How well do first-principles methods describe CrB-type BaPb (Cmcm)?

Formation energy. Calculations give -0.663 eV/atom with DFT-LDA, -0.665 eV/atom with AM05 and -0.637 eV/atom with DFT (PBEsol). In the lab it is -150 kJ/mol, or -0.7773 eV/atom (formation enthalpy) and -36 kcal/mol, or -0.781 eV/atom (formation enthalpy, 298 K).